Simulation summary

## LiHfON [Pmmn]
HSE results
computed bandgap energy: 1.9 eV